The 15 O atoms (those within 4 Å of the defect) at an O vacancy holding one H (charge -1; as H on metal; the missing O was bonded to 1 In, 1 Ga and 2 Zn; nearest metals Zn at 1.9 Å, Zn at 2.0 Å, Ga at 2.0 Å, In at 2.2 Å and Zn at 2.8 Å) in a-In–Ga–Zn–O with cation ratio In:Ga:Zn = 1:3:6 was studied in r2SCAN meta-GGA (remark: not checked against measurements; a learned potential made the glass; it may ionize in a larger cell; metals trap two of the electrons, and in HSE06 such forms are almost never as stable as charge +1; without the cell's charged background, about 0.2 eV higher per unit of positive charge), where its site-averaged initial-state O 1s CLBE shift relative to the same sites without the defect equals -0.11 eV. The 11 O atoms (those within 4 Å of the defect) at an O vacancy (charge +2; the missing O was bonded to 3 Ga; nearest metals Ga at 1.6 Å, Ga at 2.0 Å, Ga at 2.1 Å, In at 2.9 Å and Ga at 3.6 Å) in amorphous InGaO_x (In/Ga = 1/5) was studied in r2SCAN meta-GGA (remark: not checked against measurements; a learned potential made the glass; without the cell's charged background, about 0.2 eV higher per unit of positive charge), where its site-averaged initial-state O 1s CLBE shift relative to the same sites without the defect equals 0.36 eV.